DFT results

* rock salt NaBr (space group Fm-3m, #225), pressurized to 1.5 GPa: DFT-r2SCAN lattice constant a 5.817 Å, density 3.472 g/cm³, mean distance to the nearest neighbour 2.909 Å, shortest distance from Br to its first shell of neighbours 2.909 Å, longest distance from Br to its first shell of neighbours 2.909 Å, change in volume -5.694 % [experiment: NaBr (cubic, Fm-3m) at ambient pressure: density = 3.203 g/cm³ (298 K); NaBr (rock-salt (B1), Fm-3m) at ambient pressure: a = 5.96 Å (298 K)]
* W3MoS4Te4 (space group P3m1): r²SCAN+D3(BJ) lattice constant a 3.344 Å, lattice constant c 26.27 Å, density 8.395 g/cm³, mean distance to the nearest neighbour 2.521 Å
* chalcopyrite AgGaS2 (space group I-42d, #122), under biaxial strain of +1% in the (001) plane: DFT-PBE lattice constant a 5.829 Å, lattice constant c 10.47 Å, density 4.514 g/cm³, mean distance to the nearest neighbour 2.383 Å, shortest distance from Ag to its first shell of neighbours 2.575 Å, longest distance from Ag to its first shell of neighbours 2.575 Å [experiment: unstrained AgGaS2 (I-42d): density = 4.702 g/cm³ (298 K); unstrained AgGaS2 (chalcopyrite, I-42d): a = 5.75 Å (300 K)]
* Cr1 O2 Pt1 (space group C2/m, #12), under uniaxial strain of +2.4% in the [001] direction: DFT-PBEsol lattice constant a 4.805 Å, lattice constant b 2.885 Å, lattice constant c 6.454 Å, density 10.73 g/cm³, mean distance to the nearest neighbour 1.977 Å, shortest distance from Pt to its first shell of neighbours 2.029 Å
* Ga5AlP6 (space group P3m1): DFT-PBEsol lattice constant a 3.849 Å, lattice constant c 18.84 Å, density 3.857 g/cm³, mean distance to the nearest neighbour 2.355 Å, shortest distance from Al to its first shell of neighbours 2.359 Å, longest distance from Al to its first shell of neighbours 2.365 Å
* Cu2 O4 Pb1 Ti1 (space group I-4m2, #119), pressurized to 10 GPa: DFT-PBE lattice constant a 4.116 Å, lattice constant c 11.57 Å, density 7.562 g/cm³, mean distance to the nearest neighbour 2.059 Å, shortest distance from O to its first shell of neighbours 1.913 Å, longest distance from O to its first shell of neighbours 2.059 Å
* ordered GaAs0.4Sb0.6 (space group R3m, #160): DFT-PBE lattice constant a 4.274 Å, lattice constant c 52.22 Å, density 5.209 g/cm³, mean distance to the nearest neighbour 2.579 Å
* cubic perovskite YAlO3, pressurized to 20 GPa: DFT-PBEsol lattice constant a 3.576 Å, density 5.949 g/cm³, mean distance to the nearest neighbour 1.936 Å, shortest distance from O to its first shell of neighbours 1.788 Å, longest distance from O to its first shell of neighbours 1.788 Å, change in volume -7.573 % [experiment: YAlO3 (perovskite, Pnma) at ambient pressure: density = 5.35 g/cm³ (from unit-cell volume)]
* ordered Ta0.5Nb0.5Co3 (space group P-6m2, #187), under uniaxial strain of +1.2% in the [1-100] direction: DFT-PBEsol lattice constant a 5.139 Å, lattice constant c 4.083 Å, density 11.25 g/cm³, mean distance to the nearest neighbour 2.448 Å, shortest distance from Nb to its first shell of neighbours 2.540 Å, longest distance from Nb to its first shell of neighbours 2.572 Å
* 2H-InAs, under biaxial strain of -3% in the (0001) plane: DFT-PBE lattice constant a 4.238 Å, lattice constant c 7.292 Å, density 5.556 g/cm³, mean distance to the nearest neighbour 2.632 Å, shortest distance from In to its first shell of neighbours 2.632 Å, longest distance from In to its first shell of neighbours 2.675 Å [experiment: unstrained InAs (F-43m): density = 5.5 g/cm³ (solid at its melting point); unstrained InAs (wurtzite, P63mc): a = 4.274 Å]
* Fe4Co3Ni (space group P4/mmm): DFT-PBE lattice constant a 5.667 Å, lattice constant c 2.866 Å, density 8.280 g/cm³, mean distance to the nearest neighbour 2.458 Å
* Cd1 Mn1 Te2 (space group Pm, #6): DFT-r2SCAN lattice constant a 7.862 Å, lattice constant b 4.575 Å, lattice constant c 7.883 Å, density 5.247 g/cm³, mean distance to the nearest neighbour 2.762 Å, β of the conventional cell 109.4 °
* ordered Mg0.375Zn0.625O (space group P3m1, #156), under uniaxial strain of +1% in the [1-100] direction: DFT-PBEsol lattice constant a 3.277 Å, lattice constant c 20.60 Å, density 4.606 g/cm³, mean distance to the nearest neighbour 1.975 Å, shortest distance from Zn to its first shell of neighbours 1.976 Å, longest distance from Zn to its first shell of neighbours 1.992 Å
* Al3 N4 Y1 (space group P-43m, #215), pressurized to 4 GPa: DFT-PBEsol lattice constant a 4.563 Å, density 3.948 g/cm³, mean distance to the nearest neighbour 1.953 Å, mean distance from the Y site to its 4 nearest neighbours 2.154 Å
* Ca1 F2 Na2 O1 (space group P4/mmm, #123): DFT-PBE lattice constant a 4.709 Å, lattice constant c 4.595 Å, density 2.282 g/cm³, mean distance to the nearest neighbour 2.297 Å, shortest distance from Ca to its first shell of neighbours 2.297 Å, longest distance from Ca to its first shell of neighbours 2.355 Å
* Pd1 S3 Se3 Ta2, two-dimensional (2D) nanosheet, uniaxial strain εyy = +4.8%, y in-plane and ⊥ shortest lattice vector: DFT-PBE lattice constant a 3.310 Å, lattice constant b 19.58 Å, mean distance to the nearest neighbour 2.483 Å, height between the outermost atoms 3.668 Å, shortest distance from Se to its first shell of neighbours 2.500 Å, longest distance from Se to its first shell of neighbours 3.457 Å
* Cu5 Ni3 Pt2 (space group C2/m, #12), under uniaxial strain of +1.5% in the [100] direction: DFT-PBE lattice constant a 4.537 Å, lattice constant b 12.98 Å, lattice constant c 4.507 Å, density 11.75 g/cm³, mean distance to the nearest neighbour 2.558 Å, shortest distance from Ni to its first shell of neighbours 2.552 Å
* ordered PbTe0.25Se0.75 (space group Pm-3m, #221), under uniaxial strain of -3.6% in the [111] direction: DFT-PBEsol lattice constant a 6.166 Å, density 8.467 g/cm³, mean distance to the nearest neighbour 3.083 Å, shortest distance from Pb to its first shell of neighbours 3.083 Å, longest distance from Pb to its first shell of neighbours 3.083 Å, mean transverse strain 1.374 %
* Ge1 Li2 Mo1 O6 (space group R-3, #148), pressurized to 4 GPa: DFT-r2SCAN lattice constant a 4.968 Å, lattice constant c 13.00 Å, density 4.991 g/cm³, mean distance to the nearest neighbour 1.891 Å, shortest distance from Mo to its first shell of neighbours 1.904 Å, longest distance from Mo to its first shell of neighbours 1.904 Å
* hexagonal CuSe, under biaxial strain of +1.5% in the (0001) plane: DFT-r2SCAN lattice constant a 4.047 Å, lattice constant c 17.25 Å, density 5.806 g/cm³, mean distance to the nearest neighbour 2.387 Å, shortest distance from Se to its first shell of neighbours 2.336 Å, longest distance from Se to its first shell of neighbours 2.471 Å [experiment: unstrained CuSe (klockmannite (α), P63/mmc): density = 5.99 g/cm³; unstrained CuSe (klockmannite, approximately B18 type, P63/mmc): a = 3.94, c = 17.25 Å (subcell; superstructure a'=12a)]
* Fe1 S1 Se1 (space group Pmn2_1, #31), under biaxial strain of +2.4% in the (100) plane: DFT-PBEsol lattice constant a 3.409 Å, lattice constant b 4.674 Å, lattice constant c 5.662 Å, density 6.143 g/cm³, mean distance to the nearest neighbour 2.280 Å, shortest distance from S to its first shell of neighbours 2.251 Å
* MnFePd3Ni3 (space group P4mm), -0.5% biaxial strain in the (001) plane: DFT-PBEsol lattice constant a 3.707 Å, lattice constant c 7.264 Å, density 10.09 g/cm³, mean distance to the nearest neighbour 2.514 Å, shortest distance from Ni to its first shell of neighbours 2.428 Å, longest distance from Ni to its first shell of neighbours 2.621 Å
* TiNb2MoCo8 (space group P-4m2): DFT-PBE lattice constant a 4.722 Å, lattice constant c 6.677 Å, density 8.933 g/cm³, mean distance to the nearest neighbour 2.483 Å, shortest distance from Nb to its first shell of neighbours 2.721 Å, longest distance from Nb to its first shell of neighbours 2.925 Å
* ordered Ge0.125Si0.875 (space group C2/m, #12), under biaxial strain of +0.75% in the (010) plane: DFT-r2SCAN lattice constant a 25.51 Å, lattice constant b 3.853 Å, lattice constant c 6.745 Å, density 2.708 g/cm³, mean distance to the nearest neighbour 2.367 Å, shortest distance from Ge to its first shell of neighbours 2.391 Å